DFT results

[RPBE//r2SCAN+rVV10] hydroxylated α-quartz SiO2(0001) with 9.7 geminal silanols per nm², etch step (*O)2Si(OH)2 + HF(g) → (*O)2SiF(OH) + H2O(g) (HF replacing OH, with a neighbouring group of the surface as the proton's relay), 1.44 nm² cell (remark: r2SCAN+rVV10 missed its lab check on barriers; a lower path may exist): activation barrier (from the adsorbed state) = 1.45 eV, transition-state energy (relative to the separated reactants) = 1.16 eV, reverse barrier (from the adsorbed products) = 1.31 eV
[r2SCAN+rVV10] H-covered Si(110) with one adatom bound to each topmost Si, etch step (*Si)(*SiH)SiF2 + HF(g) + HF(g) → (*SiH)SiF3 + *SiH + HF(g) (HF breaking the Si-Si back bond, with a second HF as the proton's relay; once the site has reacted with 1 HF), 1.25 nm² cell (remark: this method missed its lab check on barriers; a higher saddle may lie on the way): activation barrier (from the adsorbed state) = 1.34 eV, transition-state energy (relative to the separated reactants) = 0.59 eV, reverse barrier (from an intermediate) = 2.84 eV